Fe2Ni7 in P-62m, #189, (10-10) in-plane biaxial strain of +2.4%
functional: EAM (force field)
volume: 11.3 Å³/atom

Ir3B2 in Imma, #74, -1.5% [001] uniaxial strain, lateral dimensions fixed
functional: LDA
density of states within about 0.2 eV of the Fermi level: 0.361 states/eV per atom

Sr3WO6 in C2/m, +2% biaxial strain in the (010) plane
functional: HSE06
calculated band gap: 4.39 eV

TaNb2MoC4 in Cm, #8, +5.4% shear deformation between [100] and [010]
functional: r2SCAN-L
density of states within about 0.2 eV of the Fermi level: 0.287 states/eV per atom